Computed values

PBE gives the (10-10) facet of ZrSiC₂ (No. 186) (14.2 Å thick) (remark: doubtful: it includes the strain energy of another functional's geometry) a surface energy γ of 0.89 J m⁻².
PBE gives the (10-11) surface of AuAg (R-3m) (7.5 Å film) a surface energy γ of 0.85 J m⁻².
LDA+U gives the (001) facet of TiGe₂O₆ (No. 5) (5.8 Å thick) (remark: doubtful: it includes the strain energy of another functional's geometry) a surface energy γ of 1.36 J m⁻².
PBE predicts that the (11-20) surface of BiPd (P63/mmc) (8.5 Å film) (remark: doubtful: it includes the strain energy of another functional's geometry) has a surface energy γ of 0.65 J m⁻².
PBE predicts that the (010) surface of LiAgCo2O4 (C2/m) (7.1 Å film) (remark: doubtful: it includes the strain energy of another functional's geometry) has a surface energy γ of 1.32 J m⁻².
MACE-MPA-0 (machine-learned potential) gives the (11-20) facet of Ru₂Ni (No. 164) (5.3 Å thick) a surface energy γ of 2.51 J m⁻².
PBEsol predicts that the (10-10) facet of cobalt aluminide (No. 166) (3.9 Å thick) has a surface energy γ of 1.95 J m⁻².
r2SCAN predicts that the (010) facet of Si₃CSn₂ (No. 44) (11.8 Å thick) (remark: doubtful: it includes the strain energy of another functional's geometry) has a surface energy γ of 1.21 J m⁻².
PW91 predicts that the (10-11) facet of SrAl₂Si₂ (No. 164) (6.5 Å thick) (remark: doubtful: it includes the strain energy of another functional's geometry) has a surface energy γ of 0.65 J m⁻².
PW91 predicts that the (100) surface of BiSbSe3 (Pnma) (11.6 Å film) (remark: doubtful: it includes the strain energy of another functional's geometry) has a surface energy γ of 0.04 J m⁻².
PBEsol gives the (0001) facet of hexagonal vanadium disilicide (10.5 Å thick) a surface energy γ of 2.37 J m⁻².
PBE predicts that the (100) facet of PbSbO₂Br (No. 107) (5.9 Å thick) has a surface energy γ of 0.39 J m⁻².
CHGNet 0.3.0 (machine-learned potential) predicts that the (010) facet of cesium peroxide (No. 71) (9.5 Å thick) has a surface energy γ of 0.06 J m⁻².
MACE-MPA-0+D3(BJ) (machine-learned potential) predicts that the (001) facet of scandium aluminate (No. 12) (12.8 Å thick) has a surface energy γ of 1.34 J m⁻².
r2SCAN gives the (010) facet of Sn₂Ge₂C (No. 8) (5.9 Å thick) (remark: doubtful: it includes the strain energy of another functional's geometry) a surface energy γ of 0.44 J m⁻².
PBE predicts that the (10-10) facet of TaMoN₂ (No. 164) (9.9 Å thick) (remark: doubtful: it includes the strain energy of another functional's geometry) has a surface energy γ of 2.03 J m⁻².
PET-MAD-S 1.6 (machine-learned potential) predicts that the (110) facet of zinc-blende ZnS (5.7 Å thick) has a surface energy γ of 0.58 J m⁻².
PET-OMAD-S (machine-learned potential) gives the (11-20) surface of Ta2Nb2C3 (R3m) (6.2 Å film) a surface energy γ of 3.39 J m⁻².
EAM (force field) predicts that the (11-20) facet of PdAu (No. 166) (10.1 Å thick) has a surface energy γ of 1.43 J m⁻².
PBE gives the (001) facet of yttrium dodecaboride (No. 225) (3.7 Å thick) a surface energy γ of 3.53 J m⁻².
r2SCAN predicts that the (111) facet of L12 ScIr₃ (No. 221) (6.7 Å thick) (remark: doubtful: it includes the strain energy of another functional's geometry) has a surface energy γ of 2.19 J m⁻².
LAK predicts that the (001) surface of rock-salt YN (Fm-3m) (7.3 Å film) (remark: doubtful: it includes the strain energy of another functional's geometry) has a surface energy γ of 1.07 J m⁻².
PET-MAD-S 1.6 (machine-learned potential) gives the (100) facet of ZrVP (No. 62) (13.1 Å thick) a surface energy γ of 2.48 J m⁻².
PBEsol predicts that the (111) facet of cobalt (No. 225) (18.0 Å thick) has a surface energy γ of 2.44 J m⁻². Measurements on Co (Fm-3m) find a mean surface energy of 2.282 J/m² (high temperature, near melting point).
PBEsol gives the (110) facet of HfTi₂N₃ (No. 139) (4.3 Å thick) a surface energy γ of 1.60 J m⁻².
PW91 predicts that the (100) facet of AlB₂N₃ (No. 119) (5.4 Å thick) (remark: doubtful: it includes the strain energy of another functional's geometry) has a surface energy γ of 0.51 J m⁻².
MEAM (force field) gives the (001) facet of bcc iron (9.8 Å thick) a surface energy γ of 2.51 J m⁻². Measurements on Fe (Im-3m) find a mean surface energy of 2 J/m².
PET-MAD-S 1.6 (machine-learned potential) gives the (100) facet of niobium arsenide (No. 109) (6.9 Å thick) a surface energy γ of 2.36 J m⁻².
CHGNet 0.3.0 (machine-learned potential) predicts that the (110) facet of sodium lanthanum oxide (No. 141) (6.8 Å thick) has a surface energy γ of 0.90 J m⁻².
vdW-DF2 gives the (11-20) facet of HfTaN₂ (No. 187) (7.6 Å thick) (remark: doubtful: it includes the strain energy of another functional's geometry) a surface energy γ of 2.05 J m⁻².
PBEsol gives the (11-20) facet of h-magnesium oxide (5.2 Å thick) a surface energy γ of 1.25 J m⁻². In the lab, MgO (Fm-3m) shows a mean surface energy of 1 J/m² (298 K).
PET-OMAD-S (machine-learned potential) predicts that the (110) facet of AgCdSb (No. 216) (6.9 Å thick) has a surface energy γ of 0.61 J m⁻².